{"compound": "Bi3GaO6", "space_group": "Cmc21", "method": "r2SCAN, without spin-orbit coupling, over all directions", "electron effective mass [electron masses]": 0.96}